DFT results

According to HSE06 hybrid DFT, Hf4 S1 Se1 (space group #187) has a density of states within about 0.4 eV of the Fermi level of 0.366 states/eV per atom.